Calculated properties

8-cation-layer CeO2(110) slab (fluorite, Fm-3m) in vacuum, surface oxygen replaced by chlorine (2 Cl per O), 1 O exchanged per side per 42 Å²; PBEsol on r2SCAN+rVV10 geometries (remark: not checked against measurements); specific surface energy (mean of both faces, relative to the crystal and free HCl and H2O at 0 K): 0.41 J m⁻²; energy relative to the bulk cubic (fluorite, Fm-3m) phase and free HCl and H2O at 0 K: 133.4 meV per cation; surface reaction energy for HCl on the bare film, per O swapped for 2 Cl with H2O eliminated (negative if downhill): -1.933 eV; unsigned vacuum potential jump ΔV_vac between opposite faces: 0.00 eV
dried non-crystalline SiO2 featuring exposed, strained Si sites and free OH groups at an areal density of 1.4 nm⁻², reaction Mo(CO)6 → Mo(CO)5* + CO, supercell area of 1.45 nm²; r2SCAN+rVV10 (remark: not checked against measurements; one patch of a glass that a learned potential made; the slab has a lower form); ΔE, separated reactants → adsorbed products: 0.24 eV; ΔE_rxn (separated reactants → separated products): 0.58 eV; desorption energy of the gaseous by-product: 0.34 eV
ZrO2:Y (Pca2₁, 12.5% cation-site substitution, 3.12% of O sites vacant for charge balance), ε_biax = +2%, (111) film, one Zr28Y4O62 SQS, monodomain, axes: 1 long, 3 along P (P = 0 in fluorite); DFT (PBEsol) (remark: not checked against measurements; the polar phase is strongly distorted; a more distorted form of the stress-free polar phase is lower); piezoelectric tensor element e31: -0.64 C/m²; piezoelectric tensor element e32: -1.46 C/m²; piezoelectric tensor element e15: 0.03 C/m²; piezoelectric tensor element e24: 0.94 C/m²
pair of neutral Mg and Pd atoms in vacuum, lowest-energy electronic solution found, vs. two non-interacting atoms; scalar-relativistic r2SCAN (remark: not checked against measurements); interaction energy at a separation of 1.1 Å: 58.35 eV; interaction energy at a separation of 1.2 Å: 36.22 eV; interaction energy at a separation of 1.3 Å: 22.27 eV; interaction energy at a separation of 1.4 Å: 13.46 eV; interaction energy at a separation of 1.5 Å: 7.842 eV; interaction energy at a separation of 1.6 Å: 4.221 eV
gas-phase reaction Ni(C2Me2)(CO)3 → Ni(C2Me2)(CO)2 + CO, C2Me2: 2-butyne; PBE0-D3(BJ); initial-state Ni-C bond length for the ligand that is lost: 1.802 angstrom; overall Wiberg-Mayer bond order between the leaving ligand and the rest of the complex: 0.64; relaxed stretching force constant of the bond being broken: 201 N/m; Bader fragment charge of the leaving ligand before dissociation: -0.17 e; unrelaxed electronic dissociation energy: 148 kJ/mol
the reaction SiF4* → SiF3* + F* on Si-terminated tetragonal MoSi2(112) precovered with 14.5 F per nm², 1.24 nm² cell; rev-vdW-DF2 (remark: this method missed its lab check on clean surfaces' barriers; the surface itself rearranges; the layer rearranges into a higher form than its reference, and a lower one may exist; an adsorbed state may be short-lived; the layer has a lower arrangement that the search missed; counts from the reactant's rearranged layer; the top may be too high, as its layer is in a higher form than the reactant's; may include a further rebuilding of the surface; only an estimate, as no saddle converged); reverse reaction barrier with respect to separately adsorbed products: 2.26 eV
2H-AlN, silicon at the nitrogen position, charge +2, spin 3/2, about C3v symmetry, nucleus: Al with 4 N at 1.85 to 1.94 Å and 1 Al at 2.61 Å, 4.6 Å from the atom with the most spin, mean of 3 alike; DD-PBE0 on HSE06 geometries (remark: the sign means little, as η is near 1); ²⁷Al CQ: -8.08 MHz
TiO2 in the rutile structure with Al on 2 of the Ti sites and 1 O site left vacant in 16 formula units, most energetically favorable configuration examined, (110) film with +1% biaxial misfit strain, symmetry Cm, ideal rutile parent-cell axes a ≤ b, constant-strain monodomain response at 0 K; DFT-LDA (remark: the same calculation in r2SCAN+rVV10 missed its lab check; the rutile cell can't hold a distortion that may lower it; for one orientation of the dopants; the cell is polar, so this may be a frozen ferroelectric's response; undoped rutile TiO2 comes out much too soft); lowest principal static k-value: 65.0; intermediate principal static relative permittivity: 106; highest principal value of the static permittivity tensor: 202
clean Si(111)-2×2 with adatoms, gain peak (mostly the Si-H stretch of SiH bonded to four Si) in the infrared difference spectrum (after less before, reacting groups only, field normal to the surface, 20 cm-1 line width) of the step SiH4(g) → SiH3* + H* (at an adatom and the nearest rest atom (bare Si and bare Si)), simulation cell of 1.5 nm²; r2SCAN+rVV10 (remark: the product may have lower forms); ω_harm: 2119 1/cm
Ti(N(CH3)2)Cl2 adsorbed on Si/Ti-terminated C54-TiSi2(131) (axes a < b < c); RPBE//rev-vdW-DF2 (remark: the same calculation in rev-vdW-DF2 missed its lab check); formation energy relative to Ti(s), CH4(g), NH3(g), HCl(g) and H2(g): -2.85 eV
Ga(AsH3)⁻ formation by gas-phase elimination of atomic Cl from GaCl(AsH3)⁻; ωB97M-V//ωB97X-D3(BJ) (remark: not checked against measurements); reaction energy for dissociation at 0 K: 4.68 eV
bare Cu(111), reaction RuO4 → RuO3* + O* at a full inhibitor layer of trichloro(propyl)silane (bound by Si(nPr)Cl3 → SiC3H7Cl2* + Cl*; 2.0 per nm²), less one molecule per cell,, 1.48 nm² cell; optB88-vdW//r2SCAN+rVV10 (remark: not checked against measurements; the inhibitors move aside, over an unknown barrier); ΔE, separated reactants → adsorbed products: -2.22 eV
monoclinic Ga2O3, nitrogen interstitial, charge 0, spin 1/2, about C1 symmetry, nucleus: O with 3 Ga at 1.83 to 1.97 Å, 3.63 Å from the atom with the most spin; HSE06 hybrid DFT; integrated p spin density inside the atomic PAW sphere: 0.009 electrons
amorphous Si2N2O with 1.7 NH2, 3.4 OH and 3.4 NH per nm², GeH4 adsorbed, 1.18 nm² cell, gas at 10 Pa; transition-state theory on HSE06-D3(BJ)//r2SCAN+rVV10 (remark: not checked against measurements; one patch of a glass that a learned potential made; the slab has a lower form); log10 θeq of the intact molecule at 250 °C, neglecting reactions: -7.5
Mg2Ga (space group P-62c), cell and coordinates from the r²SCAN meta-GGA; r2SCAN meta-GGA; ρ₀λ product along a (constant mean free path approximation): 25.3 ×10⁻¹⁶ Ω m²; ρλ along the c axis at constant λ: 14.8 ×10⁻¹⁶ Ω m²; resistivity times electron mean free path (same λ for all states, from the directional mean of the conductivity): 20.5 ×10⁻¹⁶ Ω m²
gas-phase reaction MoCl5 → MoCl4 + Cl; a collision-limit estimate on CCSD(T)//PBE0-D3(BJ) with Lindemann falloff (remark: not checked against measurements); upper-limit log10 k (k in s⁻¹) at 300 °C with 100 Pa of N2 as bath gas: -0.3
aqueous Si–Si bond cleavage in Si(OH)3-SiH3 (a cluster model of silicon) by H2O with the assistance of NH3, 3 additional explicit water molecules, 1 M etchant, associative mechanism; LC-ωPBE-D3(BJ)/SMD//B3LYP-D4 (remark: this method missed its lab check); Gibbs free energy of activation ΔG‡ at 25 °C for the greatest climb from the reactants or any previously reached minimum: 66.1 kJ/mol; common logarithm of the transition-state theory (TST) rate per bond per second in 1 molar etchant at 25 °C: 1.2
Hf0.5Zr0.5O2:Ce (Pca2₁, Ce on 6.25% of cation sites), (111) epitaxial film, +1% biaxial strain, alloy modeled by one Hf15Zr15Ce2O64 SQS; DFT (PBEsol) (remark: not checked against measurements); a lattice parameter: 5.280 angstrom; cell parameter b: 5.086 angstrom; cell parameter c: 5.103 angstrom
interstitial H in amorphous In-Ga-Zn oxide (In:Ga:Zn = 1:3:2), 168-atom sample no. 8, Fermi level at the conduction band minimum, against ½H2; HSE06 hybrid DFT (remark: a learned potential made the glass; not checked against measurements; includes a lasting rearrangement of the glass); minimum formation energy across sites in the -1 charge state (O–H configuration with two electrons trapped nearby): -0.65 eV
the reaction NiCl* + H* → Ni* + HCl* on Ni(111); r2SCAN+rVV10//rev-vdW-DF2 (remark: this method puts whole depositions too far uphill); reaction energy relative to isolated adsorbed species, without coadsorbate interactions: 1.94 eV
reaction SnOF2(g) → SnF2(g) + O(g); ωB97M-V//ωB97X-D3(BJ) (remark: not checked against measurements); ΔE_diss(0 K): 1.80 eV
pristine Ru(0001), tricarbonyl(2,3-dimethylbutadiene)ruthenium adsorbed on a full inhibitor layer of ethanol (bound by EtOH → C2H5O* + ½ H2; 5.7 per nm²), supercell area 1.57 nm², p_gas = 10 Pa; transition-state theory on optB88-vdW//r2SCAN+rVV10 (remark: not checked against measurements; with estimated vibrations); log10 θeq of the intact molecule at 250 °C, neglecting reactions: -9.6
La3Ga4Cl (space group I4/mcm), cell and coordinates from the r²SCAN meta-GGA; r2SCAN + Boltzmann transport with a constant mean free path (remark: not checked against measurements); transverse orbital magnetoresistance Δρ/ρ at Bλ = 100 T nm (averaged over three axes): 3.2 %; transverse orbital magnetoresistance Δρ/ρ at Bλ = 1000 T nm (averaged over three axes): 89 %; three-axis-averaged longitudinal orbital magnetoresistance at Bλ = 100 T·nm: 0.70 %; three-axis-averaged longitudinal orbital magnetoresistance at Bλ = 1000 T·nm: 11 %
amorphous indium-zinc oxide (2:1 In:Zn), Zn atom (neighbours O at 1.97, 1.97, 1.98, 2.17 and 2.27 Å; nearest metal Zn at 2.99 Å; 2.39 Å from the defect) at interstitial H (charge 0; as H on metal; nearest metals Zn at 1.7 Å, Zn at 2.4 Å, In at 2.8 Å, In at 3.1 Å and Zn at 3.2 Å); HSE06 on r2SCAN geometries (remark: a learned potential made the glass; the structure isn't a minimum in HSE06; this form is never the stable one in HSE06); site-projected s spin magnetisation (PAW sphere): -0.003 electrons; p component of the local spin magnetization in the PAW sphere: -0.003 electrons; d-projected spin population within the atomic PAW sphere: 0.003 electrons
interstitial oxygen in low-density amorphous InGaZnO4 (5.53 g/cm³), site forming a peroxide in charge state 0, one O bonded to Ga (1.91 Å) and Zn (2.02 Å), the other to Zn (1.90 Å) and In (2.20 Å); r2SCAN meta-GGA (remark: a learned potential made the glass; not checked against measurements, and a related check on crystals missed; a single hole may be bound too weakly; one site in one model; includes a lasting rearrangement of the glass; a lower form of another sort isn't counted); (0/-) CTL below the CBM: 0.85 eV; (-/2-) CTL below the CBM: 1.30 eV; acceptor ionization energy (0/-): 0.61 eV; (-/2-) CTL above the VBM: 0.16 eV
3L WSe2 (AbA BaB AbA), registry given bottom first, anions in caps; optB86b-vdW (remark: not checked against measurements); vertical distance between the adjacent surface atomic planes of layers 1 and 2, counted from the bottom: 3.188 angstrom; vertical distance between the adjacent surface atomic planes of layers 2 and 3, counted from the bottom: 3.188 angstrom
hexagonal GeO2, hydrogen interstitial, charge 0, spin 1/2, about C1 symmetry, nucleus: O with 2 Ge at 1.73 to 1.78 Å, 1.78 Å from the atom with the most spin; HSE06 hybrid DFT (remark: this charge is never the stable one); isotropic hyperfine parameter a for ¹⁷O: -57.6 MHz; A_dip(¹⁷O) (A∥ = A_iso + 2A_dip): -6.96 MHz; ¹⁷O quadrupole coupling constant: -7.47 MHz; asymmetry parameter of the electric-field-gradient (EFG) tensor: 0.53; net unpaired spin inside the atomic Voronoi polyhedron: 0.042 electrons; l = 0 projected spin population in the atom's PAW sphere: 0.006 electrons
NiAl (space group Pm-3m), interstitial O, another low site, O next to 2 Al and 4 Ni, 1.43 Å from the nearest ideal Al site; r2SCAN+rVV10 on rescaled r2SCAN geometries (remark: not checked against measurements); E − E_ref (no ZPE, ref. = most stable site in r2SCAN, with O adjacent to 2 Al + 2 Ni): 0.03 eV
PSG with a cation fraction P/(P + Si) of 1/9 (model Si32P4O74), reaction Si-O + NH3 → Si-NH2 + H-O of one molecule with one Si-O bond, at a typical Si–O–Si linkage of 156°, breaking bond 1.61 Å, target Si bonded to 4 O, leaving O to 2 Si; PBE0-D3(BJ) on r2SCAN+rVV10 geometries (remark: the glass is a bond-switching model; the attacked bond doesn't fully break; a higher saddle may lie on the way); computed supercell bandgap at the Γ point in the transition state: 7.19 eV
H interstitial in a stack of amorphous SiO2 between two TaN(001) electrodes with 4.0 more O per nm², at interface 1, 1.6 Å away from the last atomic plane of the electrode, 8.0×10¹³ cm⁻²; HSE06 hybrid DFT (remark: one site in one model; not checked against measurements); defect formation energy for electrons exchanged with the electrode Fermi level, with respect to H2 molecules: 0.07 eV
4H-SiC, complex of an oxygen interstitial and a fluorine interstitial, 4H polytype, charge -1, Cs symmetry, atom: the defect's O, with 1 C and 2 Si as neighbours; r2SCAN meta-GGA; largest eigenvalue of the on-site force-constant matrix (all other atoms held fixed): 53.8 eV/Å²; on-site IFC (intermediate axis, other atoms fixed): 25.8 eV/Å²; minimum principal value of the onsite force-constant tensor Φii (all other atoms clamped): 4.13 eV/Å²
α-Al2O3(0001) (initially bare) after replacement of 5.1 O/nm² with 2 Cl per O, cell area 1.37 nm²; RPBE//r2SCAN+rVV10 (remark: a rebuilt layer, which a real surface needn't reach); modification-induced vacuum level shift, measured against the potential deep inside the slab: 3.19 eV